Simulation summary

[r2SCAN+rVV10] isolated Cs atom on free-standing monolayer h-BN with a 55-77 Stone-Wales defect, binding site reached from above the sheet (remark: this method missed its lab check; the atom heals the defect): z coordinate relative to the sheet's mid-plane = 3.41 Å
[r2SCAN+rVV10] single nitrogen atom on a suspended single-layer 1H-WS2 membrane with one sulfur atom missing from its upper side, landing geometry for approach from above: signed height above the sheet's mid-plane = 0.96 Å, Bader charge on N = -1.19 e, PAW-sphere magnetic moment of N = 0.23 Bohr magnetons, d_min(guest N–sheet W) = 2.01 Å, maximal single-atom displacement in the host sheet = 0.07 Å, total magnetic moment = 1 Bohr magnetons
[r2SCAN+rVV10] single Re atom on freestanding monolayer 1H-WSe2 with an O_Se substitutional defect in the upper face, binding site reached from above the sheet (remark: this method missed its lab check): z coordinate relative to the sheet's mid-plane = 1.65 Å
[r2SCAN+rVV10] one oxygen atom on free-standing monolayer hexagonal BN with a 21.8° tilt boundary made of pentagons and heptagons, with B–B bonds, incident from below and resting where it lands, relaxed defect with inequivalent faces: signed height above the sheet's mid-plane = -1.24 Å, Bader charge on O = -1.61 e, PAW-sphere magnetic moment of O = 0.00 Bohr magnetons, d_min(guest O–sheet B) = 1.38 Å, maximal single-atom displacement in the host sheet = 1.42 Å, total magnetic moment = 0.00 Bohr magnetons
[r2SCAN+rVV10] free-standing monolayer 1T-PtSe2 with one Pt vacancy and one adsorbed V atom, adatom site after deposition from below (remark: this method missed its lab check): z coordinate relative to the sheet's mid-plane = -1.29 Å
[r2SCAN+rVV10] single Nb atom on freestanding monolayer 1H-WS2 with an O_S substitutional defect in the upper face, binding site reached from above the sheet (remark: this method missed its lab check): z coordinate relative to the sheet's mid-plane = 2.23 Å
[r2SCAN+rVV10] one Nb atom on free-standing monolayer 1T-TiS2 with one S vacancy in the upper face, at its deepest site (remark: a lower state that displaces an atom of the sheet isn't counted; a site away from the opening is lower): z coordinate relative to the sheet's mid-plane = 1.33 Å, Bader charge of Nb = 1.26 e, closest Nb–S distance = 2.29 Å, closest Nb–Ti distance = 2.74 Å